Computed values

AgCuSb (F-43m, #216) | BEEF-vdW | elastic constant C44: 21.61 GPa | Poisson's ratio (Hill average): 0.372 | longitudinal speed of sound in a polycrystal: 3.461 km/s | transverse speed of sound in a polycrystal: 1.561 km/s | elastic Debye temperature: 190.9 K
Au2HgTe2 (Pmmn) | PBEsol | formation energy: 0.00 eV/atom
Lu2HfN3 (P-3m1, #164) | HSE12 | density of states within about 0.4 eV of the Fermi level: 0.137 states/eV per atom
Ruddlesden-Popper Ba2ZrO4 (I4/mmm, #139) | r2SCAN (remark: without LO-TO splitting) | highest zone-center phonon frequency: 533 cm-1
Cu4Ag (C2/m, #12) | r2SCAN | volume: 12.7 Å³/atom
Rb2YBiS4 (P2/m, #10), at 4 GPa | r2SCAN+rVV10+SOC | volume: 25.8 Å³/atom
Sr3CaSiGeO8 (C2, #5) | MACE-MPA-0 (machine-learned potential) | volume: 15.7 Å³/atom
HfPtAl (P6_3/mmc, #194) | LDA (remark: doubtful: it includes the strain energy of another functional's geometry) | formation energy: -0.91 eV/atom